DFT results

formula  space group  functional  remark  magnetization M [μ_B/atom]
Ti2Au2C  P-3m1  r2SCAN meta-GGA  -  0.00
KYO2  R-3m  r2SCAN meta-GGA  -  0.00
ScZrPt  Fmmm  r2SCAN meta-GGA  -  0.05
tungstic oxide  Pnma  r2SCAN+rVV10  -  0.00
calcium hexafluoroplatinate(IV)  R-3  r2SCAN+rVV10  -  0.00
TiNb7B8S8  R3m  r2SCAN meta-GGA  -  0.00
ThBrCl  P-3m1  r2SCAN+rVV10  -  0.00
LaYF6  P-6  r2SCAN meta-GGA  -  0.00
La2Os  Pnnm  GGA-PBE  -  0.00
Ca(PF6)Cl  P-1  r2SCAN meta-GGA  -  0.00
LuCu2InO4  P-6m2  r2SCAN meta-GGA  -  0.00
TaPtGa  F-43m  r2SCAN meta-GGA  -  0.00
InRhV2O8  Pmma  r2SCAN meta-GGA  -  0.00
CsCl-type AuCd  -  r2SCAN meta-GGA  -  0.00
CsSb4O6Cl  P6/mmm  HSE06+D3  -  0.00
Tl2BrF  I4/mcm  r2SCAN+rVV10  -  0.00
WMoO6  Pnma  r2SCAN meta-GGA  -  0.00
MgSnI4  C2/m  HSE06+D3  -  0.00
La2Ni2Zn  C2/c  r2SCAN meta-GGA  -  0.00
alpha-lithium hexahydroaluminate  -  r2SCAN meta-GGA  -  0.00
Cu2Ge5Se12  I-4  r2SCAN meta-GGA  -  0.00
scandium nickel borocarbide  I4/mmm  r2SCAN meta-GGA  -  0.00
Pt3CuB  P3m1  r2SCAN meta-GGA  -  0.00
ReGa  P3m1  r2SCAN meta-GGA  -  0.00
Y3Ni4Si4  I4/mmm  r2SCAN meta-GGA  -  0.11
YNbN2Br2  P2/c  r2SCAN+rVV10  -  0.00
Ag2CdGa4Se8  P2  r2SCAN+rVV10  -  0.00
Hg(HF)(AsF6)2  P21/c  r2SCAN meta-GGA  -  0.00
Tm6Cu16Al7  Fm-3m  r2SCAN meta-GGA  4f moments left out  0.00
GaAl3O6  R3  r2SCAN+rVV10  -  0.00
In2TeO6  P312  r2SCAN+rVV10  -  0.00
cubic strontium manganese trioxide  -  r2SCAN+U  -  0.00